| formula | symmetry | system | functional | remark | result |
|---|---|---|---|---|---|
| a-SiO$_2$ with a surface OH coverage of 4.1 per nm² | - | tetraisopropoxohafnium adsorbed on a full inhibitor layer of bis(dimethylamino)dimethylsilane (bound by SiMe2(NMe2)2 + H* → SiC4H12N* + C2H7N; 2.1 per nm²), 1.45 nm² supercell | optB88-vdW//r²SCAN+rVV10 | not checked against measurements; one patch of a glass that a learned potential made; the slab has a lower form | molecular adsorption energy (negative if bound) -1.30 eV |
| Mo (110), bare | - | reaction Mo(NtBu)2(NMe2)2 → Mo(NtBu)(NMe2)2* + NtBu* (Mo(NtBu)2(NMe2)2 = bis(tert-butylimido)bis(dimethylamido)molybdenum) at a full inhibitor layer of 3-hexyne (bound by hexyne → C6H9* + ½ H2; 3.3 per nm²), less one molecule per cell,, 1.54 nm² supercell | r²SCAN+rVV10 | not checked against measurements; a higher saddle may lie on the way; from a constrained structure, not a true saddle; the inhibitors move aside, over an unknown barrier | transition-state energy (relative to the separated reactants) 2.01 eV; activation barrier (from the adsorbed state) 2.94 eV; shift of the transition-state energy by the inhibitor (inhibited less uninhibited surface, each at its best site) 6.83 eV |
| Ru (0001), bare | - | (1-ethyl-1,4-cyclohexadiene)(ethylbenzene)ruthenium adsorbed on a full inhibitor layer of trimethoxy(propyl)silane (bound by Si(nPr)(OMe)3 → SiC6H15O3* + ½ H2; 1.9 per nm²), less one molecule per cell,, 1.57 nm² supercell | transition-state theory on optB88-vdW//r²SCAN+rVV10 | not checked against measurements; with estimated vibrations | Arrhenius activation energy of molecular desorption (250 °C) 1.54 eV; log10 of the rate constant of molecular desorption in s⁻¹ (150 °C) 0.3; log10 of the rate constant of molecular desorption in s⁻¹ (250 °C) 3.8; log10 of the rate constant of molecular desorption in s⁻¹ (350 °C) 6.1 |
| gallium arsenide | F$\bar{4}$3m, no. 216 | Be_Ga substitutional defect at a 90° Shockley partial with As core, Burgers vector 1/6⟨112⟩, line along ⟨110⟩, glide plane (111), core structure: glide set, with the double-period reconstruction, one defect per 16.0 Å of line | r²SCAN | this method missed its lab check in Si; includes the potential of a charged line, which depends on the cell | binding energy to the dislocation (positive if they attract, Fermi level 0.2 eV above the valence band) 0.39 eV; binding energy to the dislocation (positive if they attract, Fermi level 0.82 eV above the valence band) 0.39 eV |
| chd adsorbed on Si-terminated hexagonal MoSi2(10-11) | - | chd: 1,3-cyclohexadiene | rev-vdW-DF2 | this method missed its lab check | adsorption energy (negative if bound) -1.47 eV; formation energy (against CH4(g) and H2(g)) 5.08 eV |
| amorphous In-Ga-Zn oxide (In:Ga:Zn = 1:2:1) | - | O vacancy (charge +1; the missing O was bonded to 1 In and 2 Zn; nearest metals Zn at 1.8 Å, In at 1.8 Å, Zn at 1.9 Å, Ga at 3.5 Å and Ga at 3.7 Å) | r²SCAN | not checked against measurements; a learned potential made the glass; this form is never the stable one in HSE06 | standard deviation of the whole ESR pattern from In, Ga and H hyperfine splittings 430.8 mT; standard deviation of the whole ESR pattern from In, Ga and H hyperfine splittings (without the nucleus that adds most) 18.3 mT; participation ratio of the spin (as a share of a cell of about 170 atoms) 0.039 |
| HNMe2 adsorbed on amorphous InGaZnO4 with 6.9 OH per nm² | - | intact molecule, surface coverage 0.86 nm^-2 | rev-vdW-DF2//r²SCAN+rVV10 | not checked against measurements; one small patch, and a learned potential made the glass; the surface is metastable, as it has a lower form | adsorption energy (negative if bound) -1.04 eV |
| pair of neutral Rh and Sb atoms in vacuum | - | lowest electronic state found, unrestricted calculation | scalar-relativistic r²SCAN | spin-contaminated, so the true ground state's may differ | net number of unpaired spins (0.5 Å apart) 2; net number of unpaired spins (0.6 Å apart) 0.00 |
| protolytic elimination of HCl from NbCl$_5$ + HCOOH to form Nb(HCOO)Cl$_4$ in the gas phase | - | - | collision-limit rate theory on PW6B95-D3(BJ)//ωB97X-D3(BJ) | the same calculation in ωB97M-V missed its lab check on rates; no saddle was found, and the real rate may be far lower; a second search found a slower path, over a saddle | log10 of an upper bound on the rate constant in cm³ molecule⁻¹ s⁻¹ (100 °C, high-pressure limit) -9.6; log10 of an upper bound on the rate constant in cm³ molecule⁻¹ s⁻¹ (200 °C, high-pressure limit) -9.7; log10 of an upper bound on the rate constant in cm³ molecule⁻¹ s⁻¹ (300 °C, high-pressure limit) -9.7; log10 of an upper bound on the rate constant in cm³ molecule⁻¹ s⁻¹ (400 °C, high-pressure limit) -9.7 |
| amorphous In-Ga oxide (In:Ga = 1:5) | - | Ga atom (bonded to 4 O at 1.80 to 1.87 Å), defect-free, quenched sample 2 | LAK on r²SCAN geometries | such values missed their lab check; a learned potential made the glass | quadrupole coupling C_Q of ⁷¹Ga 17.8 MHz |
| unimolecular gas-phase decomposition of Co(OAc) to Co + OAc | - | - | B2GP-PLYP-D3(BJ)//ωB97X-D3(BJ) | not checked against measurements; spin-contaminated; an electronic state is unsure | bond dissociation energy at 0 K 3.30 eV |
| tetragonal Hf$_{0.5}$Zr$_{0.5}$O$_2$ in P42/nmc with Al at 3.12% and Y at 3.12% of the cation sites and O vacancies at 1.56% of the O sites for charge neutrality | - | unstressed, disorder represented by a single Hf$_{15}$Zr$_{15}$AlYO$_{63}$ quasirandom cell | r²SCAN+rVV10 | - | mean Bader charge of Al 2.59 e; mean Bader charge of Hf 2.73 e; mean Bader charge of Zr 2.69 e; mean Bader charge of Y 2.26 e; mean Bader charge of O -1.37 e |
| hydrogen interstitial (H_i) in amorphous In-Zn oxide with In:Zn = 2:1 | - | N = 168 atoms, sample 4 | HSE06 (relaxed in HSE06) + transition-state theory with r²SCAN prefactors | a learned potential made the glass; the activation energy is too high, to judge by measurements | activation energy of the defect's diffusivity (charge +1, 100 to 400 °C) 1.36 eV; log10 of the diffusivity's Arrhenius prefactor in cm²/s (charge +1, 100 to 400 °C) -1.3 |
| amorphous Ga2O3 | - | Ga atom (bonded to 6 O at 1.90 to 2.09 Å) (the higher in coupling of 2 such), defect-free, quenched sample 1 | r²SCAN with semicore states | such values missed their lab check; a learned potential made the glass | quadrupole coupling C_Q of ⁷¹Ga 8.8 MHz |
| amorphous In-Ga-Zn oxide (In:Ga:Zn = 2:1:3) | - | O atom (bonded to 1 In, 1 Ga and 1 Zn; 2.55 Å from the defect) at an O vacancy (charge 0; the missing O was bonded to 1 In, 2 Ga and 1 Zn; nearest metals Ga at 1.5 Å, In at 1.9 Å, Zn at 2.0 Å, Ga at 2.4 Å and In at 3.2 Å) | r²SCAN | not checked against measurements; a learned potential made the glass; with the core hole its sign may differ | initial-state O 1s binding-energy shift (relative to its element's mean in the defect-free film) -0.12 eV; initial-state O 1s binding-energy shift (relative to the same atom without the defect) 0.12 eV |
| zinc-blende indium phosphide | - | substitutional Cu on the In site, -2 charge state, excluding phonon scattering by free carriers | HSE06 (partly with r²SCAN force constants) + T-matrix and Boltzmann transport | the same calculation in r2SCAN missed its lab check on dopants that give free carriers; the defect's scattering is probably a little low; the change in the bonds probably reaches beyond the atoms calculated | threshold defect concentration (lowering the lattice thermal conductivity at 300 K by 10%) 1.4e+19 cm⁻³; threshold defect concentration (lowering the lattice thermal conductivity at 300 K by 50%) 2.1e+20 cm⁻³ |